Calculated properties

With DFT-r2SCAN, we obtain for Al12W5O33 (space group C2/m, monoclinic) a computed band gap of 0.87 eV.